First-principles data

Within DD-RSH-CAM, vanadium (V, which isn't a vacancy) on Si's site in alpha-Si3N4 (P31c) (on the 6c site with 4 N neighbours at a mean 1.74 Å) (remark: this method missed its lab check) is found to have a most positive stable charge state of 1 e.